DFT results

| compound | symmetry | system | functional | remark | result |
|---|---|---|---|---|---|
| Sn$_2$Ge$_2$SSe$_3$ | Pm, No. 6 | - | DFT-r2SCAN | doubtful: it includes the strain energy of another functional's geometry | enthalpy of formation -0.32 eV per atom |
| InGa$_2$N$_3$ | I-4m2, No. 119 | +2% uniaxial strain along [001], other dimensions held | DFT-PBEsol | - | lowest zone-centre optic mode frequency (negative when imaginary) 120.7 1/cm |
| KSrBr3 | P4/mbm | - | DFT-PBE | - | ρ$_{calc}$ 3.045 g/cm^3; mean nearest-neighbour distance 3.129 Å; unit-cell edge length a 8.162 Å; lattice parameter c 5.999 Å; average distance from the Br site to its 2 nearest neighbors 3.029 Å |
| BaSrO$_2$ | R-3m, No. 166 | - | AM05 | - | cell volume per atom 26.6 Å³ per atom |
| LiMn$_2$S$_4$ | Fd-3m, No. 227 | - | SevenNet-0 (machine-learned potential) | - | cell volume per atom 17.1 Å³ per atom |
| Cd3In2O6 | R3m | - | SevenNet-0 (machine-learned potential) | - | enthalpy of formation -1.27 eV per atom |
| Rb$_2$AuInI$_6$ | P4/mmm, No. 123 | - | DFT (LDA) | - | DOS within ~0.2 eV of E$_F$ 0.118 states/eV per atom |
| SiGe$_5$N$_8$ | Pm, No. 6 | +1.6% biaxial strain in the (001) plane, other dimensions held | DFT-r2SCAN | - | electron band mass 0.27 m_e |